Computed values

| Compound | System | Theory | Result |
|---|---|---|---|
| Al0.75Sc0.25N:Ca (layered hexagonal, planarity enforced, Ca = 6.25% of cations, compensating V_N = 2.08% of N sites) | fully relaxed, single Al33Sc12Ca3N47 SQS | r2SCAN+rVV10 | effective coordination number of nitrogen 4.3; mean bond distance of N to its bonded neighbours 2.000 Å |
| wurtzite AlN with Ca on 8.33% of the cation sites and Si on 8.33% of the cation sites | (0001) film at -1% biaxial strain, one quasi-random Al40Ca4Si4N48 cell | r2SCAN+rVV10 | effective coordination number of nitrogen 3.7; mean bond distance of N to its bonded neighbours 1.875 Å |
| Be+Si co-substituted AlN in the zinc blende structure (cation site fractions: Be 12.5%, Si 12.5%) | fully relaxed, single Al36Be6Si6N48 SQS | r2SCAN+rVV10 | effective coordination number of nitrogen 3.9; mean bond distance of N to its bonded neighbours 1.852 Å |
| Ca-Si co-doped wurtzite AlN with 16.7% Ca and 16.7% Si on the cation sites | fully relaxed, single Al32Ca8Si8N48 SQS | r2SCAN+rVV10 | effective coordination number of nitrogen 3.3; mean bond distance of N to its bonded neighbours 1.869 Å |
| wurtzite Al0.75Sc0.25N with Zn on 18.8% of the cation sites and compensating vacancies on 6.25% of the N sites | stress-free, one quasi-random Al27Sc12Zn9N45 cell | r2SCAN+rVV10 | effective coordination number of nitrogen 3.8; mean bond distance of N to its bonded neighbours 1.938 Å |
| wurtzite GaN with Mg on 16.7% of the cation sites and Ge on 16.7% of the cation sites | stress-free, one quasi-random Ga32Mg8Ge8N48 cell | r2SCAN+rVV10 | effective coordination number of nitrogen 3.9; mean bond distance of N to its bonded neighbours 1.941 Å |
| Zn-Ta co-doped wurtzite GaN with 4.17% Zn and 2.08% Ta on the cation sites | fully relaxed, single Ga45Zn2TaN48 SQS | r2SCAN+rVV10 | effective coordination number of nitrogen 4.0; mean bond distance of N to its bonded neighbours 1.947 Å |
| layered hexagonal AlN co-doped with 8.33 cat% Zn and 8.33 cat% Si, held flat | film constrained in plane to the (0001) net of the wurtzite phase, equibiaxial strain -3%, alloy modeled by one Al40Zn4Si4N48 SQS | r2SCAN+rVV10 | effective coordination number of nitrogen 3.2; mean bond distance of N to its bonded neighbours 1.764 Å |
| B1-phase Al0.67Sc0.33N with Ga occupying 25% of cation sites | fully relaxed, single Al20Sc16Ga12N48 SQS | r2SCAN+rVV10 | effective coordination number of nitrogen 5.8; mean bond distance of N to its bonded neighbours 2.115 Å |
| zinc blende GaN with Zn on 25% of the cation sites and Si on 25% of the cation sites | stress-free, one quasi-random Ga24Zn12Si12N48 cell | r2SCAN+rVV10 | effective coordination number of nitrogen 3.6; mean bond distance of N to its bonded neighbours 1.880 Å |
| wurtzite Al0.83Sc0.17N with Lu on 4.17% of the cation sites | stress-free, one quasi-random Al38Sc8Lu2N48 cell | r2SCAN+rVV10 | effective coordination number of nitrogen 3.8; mean bond distance of N to its bonded neighbours 1.924 Å |
| Mg-Hf co-doped wurtzite GaN with 8.33% Mg and 8.33% Hf on the cation sites | (0001) film, 0% biaxial strain, one Ga40Mg4Hf4N48 SQS | r2SCAN+rVV10 | effective coordination number of nitrogen 3.9; mean bond distance of N to its bonded neighbours 1.964 Å |
| Ca+Si co-substituted GaN in the zinc blende structure (cation site fractions: Ca 4.17%, Si 4.17%) | fully relaxed, single Ga44Ca2Si2N48 SQS | r2SCAN+rVV10 | effective coordination number of nitrogen 3.8; mean bond distance of N to its bonded neighbours 1.937 Å |
| Al0.67Sc0.33N:Ca (layered hexagonal, planarity enforced, Ca = 6.25% of cations, compensating V_N = 2.08% of N sites) | fully relaxed, single Al29Sc16Ca3N47 SQS | r2SCAN+rVV10 | effective coordination number of nitrogen 4.4; mean bond distance of N to its bonded neighbours 2.021 Å |
| Zn-Ta co-doped wurtzite GaN with 8.33% Zn and 4.17% Ta on the cation sites | fully relaxed, single Ga42Zn4Ta2N48 SQS | r2SCAN+rVV10 | effective coordination number of nitrogen 4.0; mean bond distance of N to its bonded neighbours 1.951 Å |
| rock salt Al0.75Sc0.25N with Mg on 12.5% of the cation sites and compensating vacancies on 4.17% of the N sites | stress-free, one quasi-random Al30Sc12Mg6N46 cell | r2SCAN+rVV10 | effective coordination number of nitrogen 5.6; mean bond distance of N to its bonded neighbours 2.079 Å |
| Mg-Hf co-doped wurtzite AlN with 4.17% Mg and 4.17% Hf on the cation sites | fully relaxed, single Al44Mg2Hf2N48 SQS | r2SCAN+rVV10 | effective coordination number of nitrogen 3.9; mean bond distance of N to its bonded neighbours 1.901 Å |
| Zn+Mo co-substituted GaN in the zinc blende structure (cation site fractions: Zn 12.5%, Mo 4.17%) | fully relaxed, single Ga40Zn6Mo2N48 SQS | r2SCAN+rVV10 | effective coordination number of nitrogen 3.9; mean bond distance of N to its bonded neighbours 1.947 Å |
| rocksalt (RS) Al0.67Sc0.33N supercell with substitutional doping of 8.33 Be per 100 cations and 8.33 O per 100 anions | fully relaxed, single Al28Sc16Be4N44O4 SQS | r2SCAN+rVV10 | effective coordination number of nitrogen 5.3; mean bond distance of N to its bonded neighbours 2.050 Å; effective coordination number of oxygen 4.4; mean bond distance of O to its bonded neighbours 2.070 Å |
| Zn-Hf co-doped wurtzite GaN with 4.17% Zn and 4.17% Hf on the cation sites | fully relaxed, single Ga44Zn2Hf2N48 SQS | r2SCAN+rVV10 | effective coordination number of nitrogen 4.0; mean bond distance of N to its bonded neighbours 1.952 Å |
| wurtzite Al0.75Sc0.25N with Zr on 6.25% of the cation sites and compensating vacancies on 2.08% of the cation sites | stress-free, one quasi-random Al32Sc12Zr3N48 cell | r2SCAN+rVV10 | effective coordination number of nitrogen 3.7; mean bond distance of N to its bonded neighbours 1.943 Å |
| Sr-Ti co-doped wurtzite GaN with 8.33% Sr and 8.33% Ti on the cation sites | fully relaxed, single Ga40Sr4Ti4N48 SQS | r2SCAN+rVV10 | effective coordination number of nitrogen 3.7; mean bond distance of N to its bonded neighbours 1.955 Å |
| Mg-Ta co-doped wurtzite AlN with 16.7% Mg and 8.33% Ta on the cation sites | fully relaxed, single Al36Mg8Ta4N48 SQS | r2SCAN+rVV10 | effective coordination number of nitrogen 3.9; mean bond distance of N to its bonded neighbours 1.917 Å |
| Zn-Zr co-doped wurtzite GaN with 12.5% Zn and 12.5% Zr on the cation sites | fully relaxed, single Ga36Zn6Zr6N48 SQS | r2SCAN+rVV10 | effective coordination number of nitrogen 3.9; mean bond distance of N to its bonded neighbours 1.972 Å |